Simulation summary

Q: What does BEEF-vdW give for the (10-10) surface of Hf5In (P-62m) (14.1 Å film) (remark: doubtful: it includes the strain energy of another functional's geometry)?
A: The surface energy is 2.20 J/m2.

Q: What does PET-MAD-S 1.6 (machine-learned potential) give for SrPdGa$_2$ (R-3m)?
A: The lowest optical phonon at the zone centre (negative if imaginary) is 43.62 cm⁻¹.

Q: What does r2SCAN+SOC give for the (1 1 0) face of HfIrCuAl (F-43m) (4.4 Å film)?
A: The surface energy is 1.81 J/m2.

Q: What does r²SCAN give for the (010) surface of RuBiSb (P21/c) (10.2 Å film)?
A: The mean distance to the nearest neighbour is 2.623 Å, the distance between the film's outermost nuclei is 8.996 Å and the shortest distance between two atoms is 2.504 Å.